Calculated properties

[r2SCAN+rVV10 on rev-vdW-DF2 geometries] wurtzite ZnO, clean (10-10) surface, ordered monolayer of the carboxylic acid C13H23F3O2 (R-COOH → RCOO* + H*, R = 12,12,12-trifluorododecyl, H* on a surface anion) (remark: this kind of calculation missed its lab check): packing density with the lowest energy per molecule (out of 2.39, 2.98 and 3.98) = 2.98 molecules/nm²
[RPBE//r2SCAN+rVV10] F adsorbed on clean ZrN(100), coverage 28.6 nm⁻², reaction 1/2 F2(g) → F(surface), simulation cell with a 0.84 nm² cross-section parallel to the surface (remark: not checked against measurements; a rebuilt layer, which a real surface needn't reach; its electronic state is in doubt; the slab may be too thin): mean reaction energy (from zero up to this coverage) = -3.85 eV, mean reaction energy (from 19.1 per nm² up to this coverage) = -3.74 eV
[ωB97M-V/SMD//B3LYP-D4] transition structure of aqueous Hf-O bond scission by water in the Hf(OH)3-OHf(OH)3 cluster representing HfO2, 4 further explicit waters, in pure water, hydrolysis; at this point: Hf-O breaks: Hf-O Wiberg bond order (bond to the leaving group) = 0.11, intrinsic atomic orbital charge on the central Hf = 1.73 e, intrinsic atomic orbital charge on the leaving O = -0.85 e
[DD-r2SCAN] wurtzite GaN (space group P63mc), Li on Ga's site next to interstitial F, net spin 0 μB at charge -1 and 1 μB at charge -2: mass-weighted displacement ΔQ between the charge states (-1/-2) = 6.03 amu^½ Å, largest displacement of an atom between the charge states (-1/-2) = 1.25 Å
[PBEsol ΔSCF on r2SCAN+rVV10 geometries] bare (0001) surface of α-Al2O3, N atom (in NH2; bonded to 2 H, and to Al of the surface) of the adsorbed product of the step NH3 → NH2* + H* (NH3 dissociates at a bond to H), surface concentration Γ = 0.73 nm⁻² (remark: the product may have lower forms): core-level N 1s binding energy (from the vacuum level of the adsorbate-free surface, calibrated to one measured line) = 402.44 eV
[PBEsol ΔSCF on r2SCAN+rVV10 geometries] aminated monoclinic HfO2(001), with 3.8 bridging NH2 and 3.8 bridging OH per nm², surface Hf atom (bonded to 5 O and N, and to O of the adsorbate; 1.2 Å below the adsorbate-free surface's top heavy atom) beside adsorbed atomic O, coverage 0.95 per nm² (remark: its lab check passed, but had no case like this; the surface is metastable, as it has a lower form; its calibration, in a metal, may not carry over; at best metastable, as a reacted form is lower; a bond of the surface opens; less sure for a transition metal in a compound): core-level Hf 4f7/2 binding energy (from the vacuum level of the adsorbate-free surface, calibrated to one measured line) = 20.10 eV
[r2SCAN+rVV10] slab model of the orthorhombic Pca21 ZrO2 (011) surface (free-standing, 8 cation layers), slab at -3% equibiaxial strain, polar axis along [001], coverage of 1 OH⁻ (positive face) and 1 H⁺ (negative face) per 36 Å² (remark: not checked against measurements; the bare film is only metastable; it may have no barrier to the lower form; sensitive to the arrangement of H; only metastable): change in ionisation energy from the bare film (from the bulk band edge, mean of both faces) = -0.37 eV
[r2SCAN] a-InGaZnO (In:Ga:Zn = 3:2:1), In atom (with a share of the trapped electrons; neighbours O at 2.18, 2.18, 2.19 and 2.37 Å; nearest metal Ga at 2.68 Å; 1.85 Å from the defect) at an O vacancy holding one H (charge -1; as H on metal; the missing O was bonded to 1 In, 2 Ga and 1 Zn; nearest metals Ga at 1.8 Å, In at 1.9 Å, Ga at 2.3 Å, Zn at 2.3 Å and Ga at 3.5 Å) (remark: such values missed their lab check, which had only other elements; a learned potential made the glass; metals trap two of the electrons, and in HSE06 such forms are almost never as stable as charge +1): quadrupole coupling C_Q of ¹¹⁵In = -235 MHz, field-gradient asymmetry η = 0.34
[HSE06 on r2SCAN+rVV10 geometries] zinc blende GaN with Sr on 12.5% of the cation sites and Ge on 12.5% of the cation sites, stress-free, one quasi-random Ga36Sr6Ge6N48 cell (remark: this method missed its lab check): calculated band gap (counting any defect levels) = 1.91 eV
[r2SCAN on r2SCAN+rVV10 geometries] bare bixbyite In2O3(111), Si atom (in H2ISi; bonded to 2 H and I, and to O of the surface) of reacted SiH2I2 (split into H2ISi (on O) and I (on In)), coverage 0.56 per nm² (remark: other products may be lower): Bader charge of Si (ground state) = 2.67 e, Bader charge of Si (with the core hole, counting its charge) = 1.86 e, adsorbate's gain of Bader electrons with the core hole (which overstates the charge transfer) = 0.34
[PBEsol on HSE06 geometries] zinc-blende gallium arsenide (space group F-43m, no. 216), Ga–S defect pair (Ga(As)–S(As)), charge 0, spin 1/2, about C1 symmetry, nucleus: Ga with 4 Ga at 2.37 to 2.52 Å, part of the defect and with the most spin (remark: sensitive to the k-mesh): net spin on the atom (in its Voronoi cell) = 0.186 electrons
[r2SCAN] cubic Sc2O3 (space group Ia-3), Mg on Sc's site next to Zr on Sc's site, in its lowest form at each charge (remark: not checked against measurements): lowest principal value of the elastic dipole (positive if it expands the crystal) (charge 0) = -0.3 eV, middle principal value of the elastic dipole (positive if it expands the crystal) (charge 0) = -0.1 eV, highest principal value of the elastic dipole (positive if it expands the crystal) (charge 0) = 0.7 eV